Within DFT (r2SCAN), Mo$_5$Ni$_2$ [C2/m] (3 GPa) is found to have a volume of 14.1 Å³ per atom.
Ta$_2$W$_3$Mo$_2$ [R$\bar{3}$m] (biaxial ε$_∥$ = -1%, (0001) plane) was studied in hybrid DFT (HSE06), where its near-Fermi-level density of states (DOS, window half-width ≈ 0.2 eV) equals 0.277 states/eV per atom, its total energy per atom referenced to zero strain equals 4.144 meV/atom and its ⟨σ$_∥$⟩ (tension positive) equals -4.226 GPa.
Within evGW0@r2SCAN, La$_3$In$_3$Se$_2$S$_4$ [P1] is found to have a calculated energy band gap of 1.75 eV.
Within hybrid DFT (HSE06), Ni$_5$GaP [P4/mmm] (lattice fixed to that of Pd$_5$GaP) is found to have an incompressibility of 31 GPa.